DFT results

HSE06 on r2SCAN geometries predicts that an O atom (bonded to 3 Ga at 1.78 to 2.03 Å) in a-InGaO (In:Ga = 1:5) (undefected host, quenched structure no. 3) (remark: such values missed their lab check; a learned potential made the glass) has a ¹⁷O quadrupole coupling constant (C_Q) of 5.04 MHz.
HSE06 on r2SCAN geometries gives an O atom (bonded to 3 In at 2.04 to 2.12 Å) in amorphous In-Ga-Zn oxide (In:Ga:Zn = 3:2:1) (defect-free, quenched sample 5) (remark: such values missed their lab check; a learned potential made the glass) a ¹⁷O quadrupole coupling constant (C_Q) of 4.99 MHz.
r²SCAN predicts that an O atom (bonded to 4 Zn; 3.26 Å from the defect) at interstitial H (charge -1; as a hydroxyl; nearest metals Zn at 2.5 Å, Zn at 2.5 Å, Zn at 2.8 Å, Zn at 2.9 Å and Ga at 3.0 Å) in a-GaZnO (Ga:Zn = 1:5) (remark: such values missed their lab check; a learned potential made the glass; metals trap two of the electrons, and in HSE06 such forms are almost never as stable as charge +1; includes a lasting rearrangement of the glass) has a ¹⁷O quadrupole coupling constant (C_Q) of 2.29 MHz and a quadrupolar asymmetry parameter η_Q of 0.79.
r²SCAN gives an O atom (bonded to 1 In and 2 Ga; 3.53 Å from the defect) at an O vacancy (charge +2; the missing O was bonded to 1 In and 2 Ga; nearest metals Ga at 2.0 Å, Ga at 2.3 Å, In at 2.5 Å, Ga at 2.9 Å and Ga at 3.1 Å) in amorphous In-Ga oxide (In:Ga = 1:2) (remark: such values missed their lab check; a learned potential made the glass) a ¹⁷O quadrupole coupling constant (C_Q) of 4.51 MHz and a quadrupolar asymmetry parameter η_Q of 0.28.
HSE06 on r2SCAN geometries predicts that an O atom (bonded to 2 In, 1 Ga and 1 Zn at 1.96 to 2.41 Å) in a-In–Ga–Zn–O with cation ratio In:Ga:Zn = 4:1:1 (undefected host, quenched structure no. 5) (remark: such values missed their lab check; a learned potential made the glass) has a ¹⁷O quadrupole coupling constant (C_Q) of 3.08 MHz.
r²SCAN predicts that an O atom (bonded to 3 In and 1 Zn; 3.19 Å from the defect) at interstitial H (charge -1; as a hydroxyl; nearest metals Zn at 2.5 Å, In at 2.7 Å, In at 2.8 Å, In at 3.0 Å and Zn at 3.1 Å) in a-In–Ga–Zn–O with cation ratio In:Ga:Zn = 2:1:2 (remark: such values missed their lab check; a learned potential made the glass; metals trap two of the electrons, and in HSE06 such forms are almost never as stable as charge +1; includes a lasting rearrangement of the glass; the sign means little, as η is near 1) has a ¹⁷O quadrupole coupling constant (C_Q) of -3.73 MHz and a quadrupolar asymmetry parameter η_Q of 0.91.
HSE06 on r2SCAN geometries gives an O atom (bonded to 1 In, 2 Ga and 1 Zn; 2.76 Å from the defect) at an O vacancy holding one H (charge -1; as H on metal; the missing O was bonded to 2 In and 1 Ga; nearest metals In at 2.0 Å, In at 2.1 Å, Ga at 2.1 Å, Zn at 2.7 Å and Zn at 3.2 Å) in amorphous In-Ga-Zn oxide (In:Ga:Zn = 2:1:1) (remark: such values missed their lab check; a learned potential made the glass; it may ionize in a larger cell; metals trap two of the electrons, and in HSE06 such forms are almost never as stable as charge +1) a ¹⁷O quadrupole coupling constant (C_Q) of -2.74 MHz.
HSE06 on r2SCAN geometries gives an O atom (bonded to 1 In and 2 Ga; 2.52 Å from the defect) at an O vacancy with one H 2.1 Å away (charge -1; as H on metal; the missing O was bonded to 2 Ga and 1 Zn; the metals nearest to the vacant site are Ga at 1.4 Å, Ga at 1.4 Å, Zn at 1.9 Å, Ga at 3.8 Å and In at 3.8 Å) in low-density amorphous InGaZnO4 (5.24 g/cm³) (remark: such values missed their lab check; a learned potential made the glass; metals trap two of the electrons, and in HSE06 such forms are almost never as stable as charge +1) a ¹⁷O quadrupole coupling constant (C_Q) of 5.16 MHz.
HSE06 on r2SCAN geometries gives an O atom (bonded to 1 Ga and 2 Zn; to 1 Ga and 3 Zn without the defect; 2.78 Å from the defect) at interstitial H (charge -1; as a hydroxyl; nearest metals Zn at 2.3 Å, Zn at 2.3 Å, Zn at 2.6 Å, Zn at 2.7 Å and In at 2.8 Å) in a-In–Ga–Zn–O with cation ratio In:Ga:Zn = 1:3:6 (remark: such values missed their lab check; a learned potential made the glass; metals trap two of the electrons, and in HSE06 such forms are almost never as stable as charge +1) a ¹⁷O quadrupole coupling constant (C_Q) of 4.53 MHz.
HSE06 on r2SCAN geometries gives an O atom (bonded to 1 In and 2 Ga; 2.89 Å from the defect) at an O vacancy holding one H (charge +1; as H on metal; the missing O was bonded to 1 In and 2 Ga; nearest metals Ga at 1.9 Å, In at 2.2 Å, Ga at 2.4 Å, Ga at 2.9 Å and Ga at 3.5 Å) in a-InGaO (In:Ga = 1:1) (remark: such values missed their lab check; a learned potential made the glass) a ¹⁷O quadrupole coupling constant (C_Q) of 6.34 MHz.
HSE06 on r2SCAN geometries gives an O atom (bonded to 3 Ga at 1.87 to 1.91 Å) in a-GaZnO (Ga:Zn = 2:1) (undefected host, quenched structure no. 6) (remark: such values missed their lab check; a learned potential made the glass) a ¹⁷O quadrupole coupling constant (C_Q) of 5.12 MHz.
HSE06 on r2SCAN geometries gives an O atom (bonded to 3 In and 1 Zn at 2.07 to 2.33 Å) in a-InZnO (In:Zn = 1:2) (undefected host, quenched structure no. 7) (remark: such values missed their lab check; a learned potential made the glass) a ¹⁷O quadrupole coupling constant (C_Q) of -1.65 MHz.
HSE06 on r2SCAN geometries gives an O atom (bonded to 2 In and 1 Zn; 2.68 Å from the defect) at interstitial H (charge -1; as H on metal; nearest metals Zn at 1.7 Å, In at 2.0 Å, Zn at 2.5 Å, Zn at 3.2 Å and In at 3.3 Å) in amorphous In-Zn oxide (In:Zn = 5:1) (remark: such values missed their lab check; a learned potential made the glass; usually not the lowest form at this charge) a ¹⁷O quadrupole coupling constant (C_Q) of 6.15 MHz.
LAK on r2SCAN geometries gives an O atom (bonded to 2 Ga and 1 Zn; 2.80 Å from the defect) at interstitial H (charge -1; as H on metal; nearest metals Zn at 1.7 Å, Zn at 1.8 Å, Zn at 1.9 Å, Zn at 2.6 Å and Zn at 3.3 Å) in a-GaZnO (Ga:Zn = 1:2) (remark: such values missed their lab check; a learned potential made the glass; usually not the lowest form at this charge) a ¹⁷O quadrupole coupling constant (C_Q) of 4.53 MHz.
HSE06 on r2SCAN geometries gives an O atom (bonded to 3 In at 2.09 to 2.17 Å) in glassy In2O3 (undefected host, quenched structure no. 5) (remark: such values missed their lab check; a learned potential made the glass) a ¹⁷O quadrupole coupling constant (C_Q) of 4.23 MHz.
HSE06 on r2SCAN geometries predicts that an O atom (bonded to 3 In; to 3 In and 1 Ga without the defect; 3.66 Å from the defect) at interstitial H (charge -1; as H on metal; nearest metals In at 2.0 Å, In at 2.0 Å, Ga at 3.0 Å, Ga at 3.2 Å and In at 3.5 Å) in a-InGaO (In:Ga = 2:1) (remark: such values missed their lab check; a learned potential made the glass; usually not the lowest form at this charge; includes a lasting rearrangement of the glass; the sign means little, as η is near 1) has a ¹⁷O quadrupole coupling constant (C_Q) of 3.01 MHz.